Computed values

| formula | symmetry | system | method | remark | result |
|---|---|---|---|---|---|
| short-circuited Rh(110)/HfO₂(100)/Rh(110) capacitor with a tetragonal (P42/nmc) film | - | 8 cation planes thick, clamped to the polar phase's lattice, pseudocubic indices, fourfold axis in the plane along the polar phase's long axis, fcc Rh strained to fit the film, abrupt single-domain model, planes counted from an interface, mean of both sides | r2SCAN+rVV10 | not checked against measurements | mean cation Bader charge in cation plane 1 2.52 e; mean cation Bader charge in cation plane 2 2.65 e; mean cation Bader charge in cation plane 3 2.66 e; mean cation Bader charge in cation plane 4 2.66 e |
| fluorinated bixbyite In2O3(111), with 3.4 bridging F per nm² | - | etch step *InF2 + *O + HF(g) + H2O(g) → *InF2-F + *O-H + H2O(g) (HF splitting its H-F bond over InF2 and O, with H2O as the proton's relay), 1.78 nm² cell | RPBE//r2SCAN+rVV10 | not checked against measurements | co-adsorption energy of both molecules before reaction (negative if bound) -0.61 eV; reaction energy (from the separated reactants to the separated products) -0.43 eV; reaction energy (from the separated reactants to the adsorbed products, before desorption) -0.78 eV; desorption energy of the gaseous product 0.35 eV |
| Ge (Fd-3m) with Zn on 1.56% of the Ge sites (6.8×10²⁰ cm⁻³) | - | periodic array of neutral dopants, at the undoped r2SCAN lattice, no spin-orbit coupling, conduction band edge taken at L | LAK on r2SCAN geometries | the same calculation in HSE06 missed its lab check | theoretical change in the band gap on doping (between the host-like band edges) -0.136 eV |
| In-Ga-Zn oxide (amorphous, 1:2:1 metal atomic ratio) | - | Ga atom (with a share of the trapped electrons; neighbours O at 1.86, 1.88 and 1.91 Å; nearest metal In at 2.76 Å; 1.31 Å from the defect) at an O vacancy with one H 3.9 Å away (charge -1; as H on metal; the missing O was bonded to 2 Ga and 1 Zn; the metals nearest to the vacant site are Ga at 1.3 Å, Ga at 2.1 Å, In at 2.1 Å, Ga at 3.3 Å and Ga at 3.4 Å) | r²SCAN | a learned potential made the glass; metals trap two of the electrons, and in HSE06 such forms are almost never as stable as charge +1 | gain of s electrons in the atom's sphere (relative to the same atom without the defect) 0.08 |
| fluorinated β-Ga₂O₃(010) with 11.6×10¹⁴ F/cm² | - | reaction Ga* + F* + NH3(g) → Ga(NH2)* + HF(g) at a top Ga atom (originally bonded to 3 F and 2 O), periodic surface cell, 1.37 nm² in area | r2SCAN+rVV10 | not checked against measurements; the surface is metastable, as it has a lower form | reaction energy of the ligand's uptake -0.44 eV |
| clean W(110) surface | - | band of the symmetric W-C stretch of C bonded to Mo, O and three W (mixed with the skeletal bend at C bonded to Mo, O and three W; the lower in wavenumber of 2 such; one mode per cell) at the reacting site after the step Mo(CO)6 → Mo(CO)5* + CO*, computational cell 1.1 nm² in area | r2SCAN+rVV10 | not checked against measurements; the product may have lower forms | infrared intensity (per cell, field normal to the surface) 8.9 km/mol |
| bare Mo(110) | - | band of the rock of CH3 bonded to Al (the lower in wavenumber of 2 such; one mode per cell) at the reacting site after the step AlHMe2 → AlMe2* + H*, 1.1 nm² cell | rev-vdW-DF2 | such values missed their lab check in r2SCAN+rVV10; the product may have lower forms | harmonic wavenumber 603 cm-1 |
| aqueous cleavage of the Hf-O bond of Hf(OH)3-OY(OH)2(H2O) (a cluster model of doped or mixed HfO2) by F⁻ | - | 1 M etchant, 3 more waters treated explicitly, bond from the metal to the incoming group forms first | PBE0-D3(BJ)/SMD//B3LYP-D4 | this method missed its lab check; the metal has fewer neighbors than in many solids, so may react far more easily than its film; the metal may hold too few waters; ωB97M-V's barriers on metals are below measured ones; forms with a further bridge, which can be much lower, were left out | Gibbs energy barrier at 25 °C (largest rise from the reactants or any minimum reached first) 42.2 kJ/mol; log10 of the Eyring rate per bond in s⁻¹ (25 °C, 1 mol/L of etchant) 5.4 |
| uncoated NiAl(110) substrate | - | ordered monolayer of the thiol C12H23F3S (R-SH → RS* + ½ H2, R = 12,12,12-trifluorododecyl), surface density 3.46 molecules per nm², 2 in each cell | rev-vdW-DF2 | this kind of calculation missed its lab check; such changes were mostly too negative | change in work function on coating 0.34 eV |
| In-Ga-Zn oxide (amorphous, 3:1:1 metal atomic ratio) | - | mean spectrum of 64 random O atoms, defect-free model, absolute energies fixed by the experimental peak of ZnO, 1 eV broadening applied | LAK with a full core hole on r2SCAN geometries | not checked against measurements; a learned potential made the glass | peak cross-section of the O K-edge absorption (1st of 2 peaks) 0.92 Mb; peak cross-section of the O K-edge absorption (2nd of 2 peaks) 0.71 Mb |
| parallel bilayer of CdI2-type ZnBr2 on SnSe2 sliding from AbC AbC to AbC BcA stacking | - | atomic planes listed from the bottom, A/B/C for anions, layers strained to share one in-plane unit cell | optB86b-vdW | not checked against measurements; sensitive to the choice of valence shells | interlayer binding energy (in AbC AbC stacking) 17.85 meV/Å²; sliding barrier (out of AbC AbC stacking) 17.42 meV per unit cell; sliding barrier per area (out of AbC AbC stacking) 1.400 meV/Å²; sliding barrier (out of AbC BcA stacking) 9.02 meV per unit cell; peak interlayer shear stress (out of AbC AbC stacking) 289 MPa |
| NH₂/NH-terminated β-Si₃N₄(0001) (6.0 NH₂/nm², 6.0 NH/nm²) | - | etch step (*N)2(*NH)SiH + HCl(g) → (*N)2(*NH)SiCl + H2(g) (HCl replacing H), simulation box with 1.50 nm² in-plane area | transition-state theory on HSE06-D3(BJ)//r2SCAN+rVV10 with a CCSD(T) cluster correction | r2SCAN+rVV10 missed its lab check on barriers; a higher saddle may lie on the way; a proton is already shared or passed in the adsorbed state | log10 of the rate constant of crossing the barrier in s⁻¹ (from the adsorbed state, 25 °C) -20.1; log10 of the rate constant of crossing the barrier in s⁻¹ (from the adsorbed state, 250 °C) -5.6; log10 of the rate constant of crossing the barrier in s⁻¹ (from the adsorbed state, 600 °C) 2.1 |
| Re_4 cluster on 1L-MoS₂ | - | most stable configuration found, no reaction with the surface | r2SCAN+rVV10 in VASP | this method missed its lab check; rests on an intact structure that is metastable against reacting with the surface | binding energy per atom against free atoms (positive if bound) 4.22 eV |
| HfZrO₄ | Pc | F incorporated on the O sublattice, at an O site coordinated by 1 Hf and 2 Zr (mean distance 2.11 Å), magnetic moment 0 μB in charge state +1 and 1 μB in charge state 0, metastable configuration in charge state +1 | HSE06 | - | transition level above valence band (+1/0) 5.25 eV; transition level below conduction band (+1/0) 0.37 eV |
| gaseous GeH(OH)2 | - | name: hydridodihydroxogermanium | G0W0@ωB97X-D3(BJ)//ωB97X-D3(BJ) | not checked against measurements | binding energy of occupied level 13 (counted from the highest, with levels of like energy grouped) 30.8 eV; binding energy of occupied level 14 (counted from the highest, with levels of like energy grouped) 31.3 eV |
| heterobilayer of antiparallel GaSe-type AlS stacked on PtS₂ in the AbC AccA configuration | - | atomic planes listed from the bottom, A/B/C for anions, layers strained to share one in-plane unit cell | HSE06 on r2SCAN+rVV10 geometries | not checked against measurements | valence band maximum relative to the vacuum above (at 0.27 of the way from Γ to K) -6.507 eV; share of the valence band maximum on layer 1 from the bottom 50 %; share of the valence band maximum on layer 2 from the bottom 50 %; conduction band minimum relative to the vacuum above (at 0.46 of the way from Γ to M) -4.215 eV; share of the conduction band minimum on layer 1 from the bottom 98 %; share of the conduction band minimum on layer 2 from the bottom 2 % |